Calculated properties

GGA-PBEsol predicts that Zr3CdN (Pm-3m, no. 221) has an electron-phonon resistivity at 300 K of 45.0 μΩ·cm.